Simulation summary

[DFT (r2SCAN)] titanium dinitride (TiN2) (Pnnm, #58): computed E_gap = 0.00 eV